Simulation summary

LiF in P6₃/mmc | r2SCAN meta-GGA | ρ_calc: 2.31 g cm⁻³ | E_compound − E_competing phases: 25 meV/atom | cohesive energy (E_coh): 4.37 eV atom⁻¹; vs measured: LiF (Fm-3m): density 2650 kg/m³ (298 K), cohesive energy 202.11 kcal/mol (single crystal, 0 K)
TiP-type HfP in P6₃/mmc | r2SCAN meta-GGA | ρ_calc: 9.68 g cm⁻³ | E_compound − E_competing phases: -151 meV/atom | cohesive energy (E_coh): 6.31 eV atom⁻¹ | DOS at the Fermi level: 0.27 per eV per atom; vs measured: density 9.78 g/cm³ (hexagonal, theoretical density)
Ni2In-type MnNiGa | r2SCAN meta-GGA | ρ_calc: 7.82 g cm⁻³ | E_compound − E_competing phases: -29 meV/atom | cohesive energy (E_coh): 3.94 eV atom⁻¹ | DOS at the Fermi level: 0.39 per eV per atom
MnFe₂Se₃ in I4̄m2 | r2SCAN meta-GGA | ρ_calc: 4.78 g cm⁻³ | E_compound − E_competing phases: 95 meV/atom | cohesive energy (E_coh): 3.85 eV atom⁻¹
anti-Ruddlesden-Popper Ba₄Sb₂O in I4/mmm | r²SCAN+rVV10 | ρ_calc: 5.35 g cm⁻³ | E_compound − E_competing phases: -63 meV/atom | cohesive energy (E_coh): 4.29 eV atom⁻¹
NiMnN in P4/mmm | r2SCAN meta-GGA | ρ_calc: 7.01 g cm⁻³ | cohesive energy (E_coh): 4.60 eV atom⁻¹ | DOS at the Fermi level: 0.233 per eV per atom
LaCoO₂F in Pnma | r2SCAN meta-GGA | ρ_calc: 6.45 g cm⁻³ | cohesive energy (E_coh): 5.85 eV atom⁻¹
Co₂O(PO₄) in I4₁/amd | r2SCAN meta-GGA | ρ_calc: 4.43 g cm⁻³ | E_compound − E_competing phases: 22 meV/atom | cohesive energy (E_coh): 5.13 eV atom⁻¹ | DOS at the Fermi level: 0.15 per eV per atom